Computed values

Q: What does optB86b-vdW give for ordered Na₀.₅Li₀.₅Pt₂ (space group F-43m) (remark: doubtful)?
A: The electronic DOS in a window of about ±0.4 eV centered on the Fermi energy is 0.409 states/eV per atom.

Q: What does PBE+D3(BJ) give for TiSn₂SSe₅ (space group Cm)?
A: The electronic DOS in a window of about ±0.4 eV centered on the Fermi energy is 0.291 states/eV per atom.

Q: What does PBE give for an indium dopant on a molybdenum site (site 2 of 2) in ordered W₀.₅Mo₀.₅N (space group P3m1) (25% In doping)?
A: The electronic DOS in a window of about ±0.4 eV centered on the Fermi energy is 0.285 states/eV per atom.

Task: estimate the r²SCAN result for neutral tellurium on the platinum site in PtSeTe (space group P3m1) (27 atoms per supercell).
Answer: electronic DOS in a window of about ±0.4 eV centered on the Fermi energy 0.348 states/eV per atom

Q: What does LDA give for Sb substituting for S (site 4 of 4) in WMoS2Te2 (space group Pm) (25% Sb)?
A: The electronic DOS in a window of about ±0.4 eV centered on the Fermi energy is 0.376 states/eV per atom.

Task: estimate the PBE result for a chlorine dopant on a sulfur site (next to 3 Nb) in NbWS₄ (space group P-6m2) (25% Cl doping) (remark: doubtful: the average over energy may be far from the value at the Fermi level itself, and can even change the other way).
Answer: electronic DOS in a window of about ±0.4 eV centered on the Fermi energy 0.024 states/eV per atom

Q: What does r²SCAN give for rutile-type OsO₂?
A: The electronic DOS in a window of about ±0.4 eV centered on the Fermi energy is 0.465 states/eV per atom.

Q: What does GFN1-xTB (tight binding) give for a neutral selenium vacancy (site 1 of 5) in Ti₂Pt₃Se₁₀ (space group P-3m1) (45 atoms per supercell)?
A: The electronic DOS in a window of about ±0.4 eV centered on the Fermi energy is 0.674 states/eV per atom.

Task: estimate the PBEsol result for a carbon dopant on a nitrogen site in CrN (space group I4/mmm) (substituted fraction x = 1/16) (remark: doubtful).
Answer: electronic DOS in a window of about ±0.4 eV centered on the Fermi energy 0.663 states/eV per atom and degree of spin polarisation around EF -1.16 %

Q: What does PBE give for Si5C4Ge (space group Cm)?
A: The electronic DOS in a window of about ±0.4 eV centered on the Fermi energy is 0.089 states/eV per atom.

Task: estimate the optB88-vdW result for a palladium dopant on a copper site in WMoCuAl₅ (space group P4/mmm) (substituted fraction x = 1/4).
Answer: electronic DOS in a window of about ±0.4 eV centered on the Fermi energy 0.265 states/eV per atom

Task: estimate the PBE+D3(BJ) result for a bismuth dopant on a tin site (site 2 of 2) in GeSi₂C₂Sn (space group P3m1) (25% Bi doping) (remark: doubtful).
Answer: electronic DOS in a window of about ±0.4 eV centered on the Fermi energy 0.165 states/eV per atom

Q: What does r2SCAN+rVV10 give for V substituting for W (next to 2 Re and 6 W) in W6Re (space group C2/m) (4.17% V)?
A: The electronic DOS in a window of about ±0.4 eV centered on the Fermi energy is 0.550 states/eV per atom.

Task: estimate the PBEsol result for ordered Ta₀.₅Nb₀.₅C (space group C2/m).
Answer: electronic DOS in a window of about ±0.4 eV centered on the Fermi energy 0.319 states/eV per atom

Task: estimate the PBEsol result for a two-dimensional (2D) nanosheet of HfSn₂Te₆.
Answer: electronic DOS in a window of about ±0.4 eV centered on the Fermi energy 0.390 states/eV per atom

Q: What does PBE give for a sulfur dopant on an antimony site in InGaAsSb (space group R3m) (substituted fraction x = 1/7)?
A: The electronic DOS in a window of about ±0.4 eV centered on the Fermi energy is 0.123 states/eV per atom.

Q: What does PBE give for neutral silver on the germanium site in Li₂Ag₄SnGe (space group R-3m) (32 atoms per supercell) (remark: doubtful)?
A: The electronic DOS in a window of about ±0.4 eV centered on the Fermi energy is 0.222 states/eV per atom.

Task: estimate the AM05 result for a nitrogen dopant on an oxygen site in CuO (space group P4₂/mmc) (25% N doping).
Answer: electronic DOS in a window of about ±0.4 eV centered on the Fermi energy 0.438 states/eV per atom

Task: estimate the PBE result for Mn substituting for Ru in RuNiAl6 (space group P-6m2) (1 in 4).
Answer: electronic DOS in a window of about ±0.4 eV centered on the Fermi energy 0.312 states/eV per atom

Task: estimate the r²SCAN result for ZrGa3 (space group C2/m).
Answer: electronic DOS in a window of about ±0.4 eV centered on the Fermi energy 0.224 states/eV per atom

Task: estimate the PBEsol result for a chromium dopant on a vanadium site in V₂CP MAX phase (space group P6₃/mmc) (6.25% Cr doping).
Answer: electronic DOS in a window of about ±0.4 eV centered on the Fermi energy 0.499 states/eV per atom, degree of spin polarisation around EF 2.76 %, total spin magnetic moment of the cell 0.533 Bohr magnetons and maximum local spin moment 0.414 Bohr magnetons

Q: What does PBE give for Sr₂Cu₆P₅ (space group I4/mmm)?
A: The electronic DOS in a window of about ±0.4 eV centered on the Fermi energy is 0.223 states/eV per atom.

Task: estimate the AM05 result for HfTiMo₂Si₄ (space group C2/m).
Answer: electronic DOS in a window of about ±0.4 eV centered on the Fermi energy 0.394 states/eV per atom

Task: estimate the r²SCAN result for W substituting for Nb in NbMoB4 (space group P6/mmm) (1 in 4).
Answer: electronic DOS in a window of about ±0.4 eV centered on the Fermi energy 0.390 states/eV per atom